Crystal  Symmetry  Case  Theory  Fractional coordination loss 1 − ⟨Z⟩/Z_bulk of the ideal cut (neighbors within 3.1 Å) [%]  Fraction of atoms with CN < CN_bulk in the ideal bulk-truncated structure [%]
titanium disilicide  Cmcm, No. 63  suspended 0.95 nm diameter [001]-oriented nanowire, 18 atoms per unit cell, composition Ti6Si12  DFT-r2SCAN  28  67